crystal, symmetry, case, functional, remark, density of states within about 0.2 eV of the Fermi level [states/eV per atom]
tetragonal WPt3In2, "P4/mmm, #123", -, r²SCAN, -, 0.545
hexagonal Hf4CuZnN2, "P-6m2, #187", in the Hf4AuZnN2 lattice, HSE, "doubtful: the k-mesh, or the interpolation on it, may be too coarse", 0.400
trigonal TiPtS2Se2, "P-3m1, #164", under 4.5 GPa, r2SCAN+D3(BJ), -, 0.195
tetragonal Y3Ag2Ga, "P4/mmm, #123", -, rev-vdW-DF2, -, 0.702